{"formula": "CoCsF₇Ti", "sg": "Cmcm, No. 63", "xc": "DFT (r2SCAN)", "magnetic moment [μB/atom]": 0.30}
{"formula": "YRu3Si2", "sg": "P6/mmm", "case": "on the lattice of YRu3Al2", "xc": "DFT-PBE", "magnetic moment [μB/atom]": 0.00}
{"formula": "HfMnO₆Sr₂", "sg": "P4/mmm, No. 123", "case": "uniaxial strain ∥ [001]: -2%", "xc": "DFT-PBEsol", "remark": "not the ground state", "magnetic moment [μB/atom]": 0.30}
{"formula": "CoMnNiPt", "sg": "Pmmm, No. 47", "case": "-1.5% (100) biaxial strain", "xc": "DFT-PBEsol", "remark": "doubtful", "magnetic moment [μB/atom]": 1.08}
{"formula": "ilmenite-type MnO₃Sn", "xc": "WC", "remark": "not the ground state", "magnetic moment [μB/atom]": 1.00}
{"formula": "Fe₆NiPt", "sg": "P4/mmm, No. 123", "xc": "DFT-PBEsol", "magnetic moment [μB/atom]": 2.12}
{"formula": "HoOs₂Pb₂", "sg": "I4/mmm, No. 139", "xc": "DFT-PBE", "magnetic moment [μB/atom]": 0.72}
{"formula": "AgBaCrF₆", "sg": "P-31c, No. 163", "xc": "PBE+U", "magnetic moment [μB/atom]": 0.33}